First-principles data

When the (210) surface of SOF2 [Pca21] is calculated with r²SCAN+rVV10, the surface energy is 0.11 J/m^2.